## Ni2RhPd [Pmmm]
r²SCAN results
states at the Fermi level: 0.93 per eV per atom

## SrY12Co6 [Im-3]
r²SCAN results
states at the Fermi level: 0.59 per eV per atom